First-principles data

N-type carriers in O6Sn2Ti (P42/mnm) was studied in HSE06 + spin-orbit coupling, where its Seebeck coefficient S at T = 600 K and doping concentration 1e+18 cm⁻³ equals -598 uV/K, its Seebeck coefficient S at T = 600 K and doping concentration 1e+19 cm⁻³ equals -400 uV/K, its Seebeck coefficient S at T = 600 K and doping concentration 1e+20 cm⁻³ equals -213 uV/K and its Seebeck coefficient S at T = 600 K and doping concentration 1e+21 cm⁻³ equals -89 uV/K.
Electrons in ScSb3S6 (P21/m) was studied in HSE06 + spin-orbit coupling, where its Seebeck coefficient S at T = 300 K and doping concentration 1e+18 cm⁻³ equals -495 uV/K, its Seebeck coefficient S at T = 300 K and doping concentration 1e+19 cm⁻³ equals -298 uV/K, its Seebeck coefficient S at T = 300 K and doping concentration 1e+20 cm⁻³ equals -112 uV/K and its Seebeck coefficient S at T = 300 K and doping concentration 1e+21 cm⁻³ equals -20 uV/K.
N-type carriers in ordered In0.875Al0.125P (F-43m) was studied in r2SCAN + spin-orbit coupling, where its maximum power factor divided by relaxation time at 300 K equals 1.5 ×10¹⁰ W/(m K² s), its maximum power factor divided by relaxation time at 600 K equals 9.1 ×10¹⁰ W/(m K² s) and its maximum power factor divided by relaxation time at 900 K equals 30 ×10¹⁰ W/(m K² s).
Within r2SCAN, InLaO6Te (P-31c) (T/K = 600) is found to have a κ_L along a of 3.2 W m-1 K-1, a phonon thermal conductivity along b of 3.2 W m-1 K-1 and a κ_L along c of 2.5 W m-1 K-1.
C3CoN3Sr3 (P63/m) was studied in r2SCAN, where its Sr phonon band center equals 119 cm^-1, its Co phonon band center equals 282 cm^-1, its C phonon band center equals 729 cm^-1 and its N phonon band center equals 499 cm^-1.
Within r2SCAN + spin-orbit coupling, CaO4Zn3 (Amm2) is found to have an intrinsic Seebeck coefficient along the a axis at 900 K of -700 uV/K, an intrinsic Seebeck coefficient along the b axis at 900 K of -829 uV/K and a Seebeck tensor component S_cc at 900 K without doping of -783 uV/K.
Within r2SCAN+rVV10, ordered Ba0.5Sr0.5S (P4/nmm) (T/K = 300) is found to have a force from third-order IFCs as % of that from second-order IFCs at classical thermal displacements of 18, a four-phonon scattering as a percentage of all scattering of heat-carrying phonons of 7 and a percentage of κ_lat carried by phonon coherences of 2.
AlH6LiMg (P321) (T/K = 300) was studied in r2SCAN, where its intragrain lattice thermal conductivity along a for a grain size of 100 nm equals 5.9 W m-1 K-1, its single-grain lattice thermal conductivity κ_l (b axis, 100 nm grain) equals 5.9 W m-1 K-1 and its lattice thermal conductivity κ_L of an individual 100 nm crystallite along the c axis equals 7.2 W m-1 K-1.